DFT results

LAK ΔSCF on r2SCAN geometries gives a Zn atom (with a share of the trapped electrons; neighbours O at 1.96, 1.96 and 1.97 Å; H at 1.61 Å; nearest metal Zn at 2.83 Å; 1.61 Å from the defect) at an O vacancy holding one H (charge -1; as H on metal; the missing O was bonded to 2 In and 2 Zn; nearest metals Zn at 1.5 Å, In at 1.7 Å, Zn at 2.1 Å, In at 2.5 Å and In at 3.5 Å) in non-crystalline In–Ga–Zn oxide with [In]:[Ga]:[Zn] = 2:1:3 (remark: not checked against measurements; a learned potential made the glass; it may ionize in a larger cell; metals trap two of the electrons, and in HSE06 such forms are almost never as stable as charge +1; without the cell's charged background, about 0.2 eV higher per unit of positive charge) a ΔEB(Zn 2p) with respect to the pristine-film Zn average of -0.44 eV.

HSE06 ΔSCF gives a Zn atom (bonded to 4 O at 1.91 to 2.17 Å; 2.3 Å from the defect's centre; 0.2 Å into the amorphous HfO2 from the interface) at interstitial H (charge +1; 1.0 Å into the amorphous InGaZnO4 from the interface) in a stack of amorphous HfO2 on amorphous InGaZnO4 (remark: atoms' shifts narrowly missed their lab check; one small model of the interface) a ΔEB(Zn 2p) relative to the same atom in the defect-free system of 0.38 eV.

r2SCAN ΔSCF predicts that a Zn atom (with a share of the trapped electrons; neighbours O at 2.00, 2.04 and 2.09 Å; nearest metal Ga at 2.37 Å; 5.36 Å from the defect) at an O vacancy holding one H (charge -1; as H on metal; the missing O was bonded to 2 Ga and 2 Zn; nearest metals Zn at 1.8 Å, Zn at 2.2 Å, Ga at 2.7 Å, Ga at 3.1 Å and Ga at 3.4 Å) in non-crystalline In–Ga–Zn oxide with [In]:[Ga]:[Zn] = 1:3:6 (remark: not checked against measurements; a learned potential made the glass; it may ionize in a larger cell; metals trap two of the electrons, and in HSE06 such forms are almost never as stable as charge +1; without the cell's charged background, about 0.2 eV higher per unit of positive charge) has a ΔEB(Zn 2p) with respect to the pristine-film Zn average of -0.10 eV.

HSE06 ΔSCF on r2SCAN geometries gives a Zn atom (neighbours O at 2.00 and 2.08 Å; H at 1.72 Å; nearest metal Zn at 2.65 Å; 1.62 Å from the defect) at an O vacancy holding one H (charge -1; as H on metal; the missing O was bonded to 4 Zn; nearest metals Zn at 1.6 Å, Zn at 1.8 Å, Zn at 1.8 Å, Zn at 2.5 Å and Zn at 3.4 Å) in amorphous Ga-Zn oxide (Ga:Zn = 1:5) (remark: not checked against measurements; a learned potential made the glass; metals trap two of the electrons, and in HSE06 such forms are almost never as stable as charge +1; without the cell's charged background, about 0.2 eV higher per unit of positive charge) a ΔEB(Zn 2p) with respect to the pristine-film Zn average of 0.19 eV.

HSE06 ΔSCF on r2SCAN geometries predicts that a metal with a share of the trapped electrons at an O vacancy holding one H (charge -1; with two electrons trapped on metals) in non-crystalline In–Ga–Zn oxide with [In]:[Ga]:[Zn] = 1:3:2 (remark: not checked against measurements; a learned potential made the glass; without the cell's charged background, about 0.2 eV higher per unit of positive charge; some sites may ionize in a larger cell; some sites include a lasting rearrangement of the glass; most sites are probably less stable than at charge +1) has a Zn 2p binding energy minus its mean value in the defect-free film (minimum over 11 Zn sites) of -0.98 eV, a shift in Zn 2p core-electron binding energy (ΔCEBE) from the Zn average of the film without defects, maximum of 11 zinc sites of 0.35 eV, a mean Zn 2p core-level binding-energy shift over the 3 sites bonded to 2 O (relative to the Zn mean in the defect-free film) of 0.33 eV and a mean Zn 2p core-level binding-energy shift over the 8 sites bonded to 3 O (relative to the Zn mean in the defect-free film) of -0.42 eV.

HSE06 ΔSCF on r2SCAN geometries predicts that a Zn atom (neighbours O at 1.92, 2.00, 2.05 and 2.07 Å; nearest metal Ga at 2.95 Å; 2.9 Å from the defect) at interstitial H (charge +1; as a hydroxyl; nearest metals Zn at 2.5 Å, Ga at 2.6 Å, In at 2.6 Å, Ga at 2.8 Å and Ga at 2.8 Å) in amorphous In-Ga-Zn oxide (In:Ga:Zn = 1:4:1) (remark: not checked against measurements; a learned potential made the glass; includes a lasting rearrangement of the glass; without the cell's charged background, about 0.2 eV higher per unit of positive charge) has a ΔEB(Zn 2p) with respect to the pristine-film Zn average of 0.58 eV.

LAK ΔSCF on r2SCAN geometries predicts that a Zn atom (neighbours O at 1.98, 2.04, 2.11 and 2.14 Å; H at 1.69 Å; nearest metal In at 2.89 Å; 1.69 Å from the defect) at an O vacancy holding one H (charge -1; as H on metal; the missing O was bonded to 3 In and 1 Zn; nearest metals In at 2.1 Å, In at 2.1 Å, In at 2.4 Å, Zn at 2.4 Å and Zn at 3.0 Å) in InGaZnO4 with an amorphous structure (remark: not checked against measurements; a learned potential made the glass; it may ionize in a larger cell; metals trap two of the electrons, and in HSE06 such forms are almost never as stable as charge +1; without the cell's charged background, about 0.2 eV higher per unit of positive charge) has a ΔEB(Zn 2p) with respect to the pristine-film Zn average of -0.11 eV.

HSE06 ΔSCF on r2SCAN geometries gives a Zn atom (neighbours O at 1.87, 1.95, 1.97 and 2.45 Å; nearest metal Zn at 2.74 Å; 2.5 Å from the defect) at an O vacancy (charge +2; the missing O was bonded to 4 Zn; nearest metals Zn at 2.3 Å, Zn at 2.5 Å, Zn at 2.7 Å, Zn at 2.7 Å and Ga at 3.3 Å) in a-GaZnO (Ga:Zn = 1:1) (remark: not checked against measurements; a learned potential made the glass; without the cell's charged background, about 0.2 eV higher per unit of positive charge) a ΔEB(Zn 2p) with respect to the pristine-film Zn average of 0.68 eV.

HSE06 ΔSCF on r2SCAN geometries predicts that a Zn atom (with a share of the trapped electrons; neighbours O at 2.01, 2.02 and 2.04 Å; nearest metal Zn at 2.45 Å; 3.51 Å from the defect) at interstitial H (charge -1; as a hydroxyl; nearest metals Zn at 2.5 Å, Zn at 2.6 Å, Zn at 2.7 Å, Zn at 2.7 Å and Zn at 2.8 Å) in a-InZnO (In:Zn = 1:3) (remark: not checked against measurements; a learned potential made the glass; it may ionize in a larger cell; metals trap two of the electrons, and in HSE06 such forms are almost never as stable as charge +1; includes a lasting rearrangement of the glass; without the cell's charged background, about 0.2 eV higher per unit of positive charge) has a ΔEB(Zn 2p) with respect to the pristine-film Zn average of 0.16 eV.

LAK ΔSCF on r2SCAN geometries gives a Zn atom (neighbours O at 1.97, 2.00 and 2.02 Å; H at 1.69 Å; nearest metal Zn at 2.91 Å; 1.69 Å from the defect) at an O vacancy holding one H (charge -1; as H on metal; the missing O was bonded to 2 Ga and 2 Zn; nearest metals Ga at 1.8 Å, Zn at 2.1 Å, Zn at 2.1 Å, Ga at 2.4 Å and Ga at 3.3 Å) in a-GaZnO (Ga:Zn = 2:1) (remark: not checked against measurements; a learned potential made the glass; metals trap two of the electrons; includes a lasting rearrangement of the glass; without the cell's charged background, about 0.2 eV higher per unit of positive charge) a ΔEB(Zn 2p) with respect to the pristine-film Zn average of 0.43 eV.

LAK ΔSCF on r2SCAN geometries gives the metal atom (of those within 4 Å) whose 1s level changes most at an O vacancy (charge +2) in amorphous In-Ga-Zn oxide (In:Ga:Zn = 5:1:3) (remark: not checked against measurements; a learned potential made the glass; without the cell's charged background, about 0.2 eV higher per unit of positive charge; most sites include a lasting rearrangement of the glass) a mean Zn 2p core-level binding-energy shift over 13 Zn sites (relative to the Zn mean in the defect-free film) of 0.45 eV, a Zn 2p binding energy minus its mean value in the defect-free film (minimum over 13 Zn sites) of -0.63 eV, a shift in Zn 2p core-electron binding energy (ΔCEBE) from the Zn average of the film without defects, maximum of 13 zinc sites of 1.22 eV, a mean Zn 2p core-level binding-energy shift over the 6 sites bonded to 3 O (relative to the Zn mean in the defect-free film) of 0.89 eV and a mean Zn 2p core-level binding-energy shift over the 6 sites bonded to 4 O (relative to the Zn mean in the defect-free film) of 0.09 eV.

LAK ΔSCF on r2SCAN geometries predicts that a Zn atom (neighbours O at 1.90, 2.01 and 2.03 Å; H at 1.57 Å; nearest metal Zn at 2.79 Å; 1.57 Å from the defect) at an O vacancy with one H 3.2 Å away (charge -1; as H on metal; the missing O was bonded to 1 In, 1 Ga and 2 Zn; the metals nearest to the vacant site are Ga at 1.5 Å, In at 1.9 Å, Zn at 2.2 Å, In at 3.0 Å and In at 3.6 Å) in non-crystalline In–Ga–Zn oxide with [In]:[Ga]:[Zn] = 2:1:2 (remark: not checked against measurements; a learned potential made the glass; metals trap two of the electrons, and in HSE06 such forms are almost never as stable as charge +1; without the cell's charged background, about 0.2 eV higher per unit of positive charge) has a ΔEB(Zn 2p) with respect to the pristine-film Zn average of 0.17 eV.

r2SCAN ΔSCF gives a Zn atom (with a share of the trapped electrons; neighbours O at 1.88, 2.04 and 2.27 Å; nearest metal In at 2.80 Å; 1.6 Å from the defect) at an O vacancy with one H 2.6 Å away (charge -1; as H on metal; the missing O was bonded to 2 In and 2 Zn; the metals nearest to the vacant site are Zn at 1.6 Å, In at 1.9 Å, In at 2.1 Å, Zn at 2.5 Å and Zn at 3.5 Å) in amorphous In-Ga-Zn oxide (In:Ga:Zn = 2:1:1) (remark: not checked against measurements; a learned potential made the glass; metals trap two of the electrons, and in HSE06 such forms are almost never as stable as charge +1; without the cell's charged background, about 0.2 eV higher per unit of positive charge) a ΔEB(Zn 2p) with respect to the pristine-film Zn average of 0.41 eV.

r2SCAN ΔSCF on HSE06 geometries gives a Zn atom (bonded to 4 O at 1.98 to 2.17 Å and 1 F at 2.19 Å; bonded to the added F; 7.0 Å into the amorphous InGaZnO4 from the other interface) at an O vacancy with added F (charge +1; 6.3 Å into the amorphous InGaZnO4 from the interface) in a stack of bilayer of a-Al2O3 on top of a-InGaZnO4 (remark: atoms' shifts narrowly missed their lab check; one small model of the interface) an EB − ⟨EB⟩ for Zn 2p (average taken inside the amorphous InGaZnO4 without the defect) of 0.85 eV.

PBEsol ΔSCF on r2SCAN geometries predicts that the v_S-v_Zn complex in zinc blende ZnS (charge -2, atom: Zn with 3 S at 2.44 to 2.47 Å and 2 Zn at 2.82 Å, 1.8 Å from the defect) (remark: such values missed their lab check, which had only other elements) has a Zn 2p core-level binding energy shift from the defect-free crystal of -0.64 eV.

PBEsol ΔSCF on HSE06 geometries predicts that a Zn atom (bonded to 4 O at 1.90 to 2.12 Å; 4.5 Å from the defect's centre; 3.6 Å into the amorphous In3GaZn2O8 from the interface) at an O vacancy (charge 0; 1.1 Å into the amorphous In3GaZn2O8 from the interface) in a stack of amorphous Al2O3 on amorphous In3GaZn2O8 (remark: atoms' shifts narrowly missed their lab check; one small model of the interface; includes a wider rearrangement of the stack; atoms move off their sites) has an EB − ⟨EB⟩ for Zn 2p (average taken inside the amorphous In3GaZn2O8 without the defect) of 0.15 eV, an initial-state contribution to the Zn 2p core-level shift relative to the mean line position inside defect-free amorphous In3GaZn2O8 of 0.05 eV and a final-state shift ΔEFS(Zn 2p) vs. the mean line inside a-In3GaZn2O8 without the defect of 0.10 eV.